Computed values

Calculations on a Hf atom (bonded to 6 O at 2.04 to 2.17 Å; 2.1 Å from the defect's centre; 1.6 Å into the monoclinic HfO2 from the interface) at an O vacancy (charge +2; 3.4 Å into the monoclinic HfO2 from the interface) in a stack of interface model of monoclinic HfO2(001) on a-SiO2 with PBEsol ΔSCF on HSE06 geometries (remark: atoms' shifts narrowly missed their lab check; one small model of the interface; atoms move off their sites; the defect has rebonded away from its first site; the frozen core made Hf's shifts 21% too large in test molecules) yield a Hf 4f BE shift vs. the same atom without the defect of 1.04 eV, an initial-state component of the Hf 4f CLS vs. the same atom in the defect-free cell of 1.09 eV and a contribution of final-state screening to the hafnium 4f XPS shift compared with the same atom without the defect of -0.05 eV.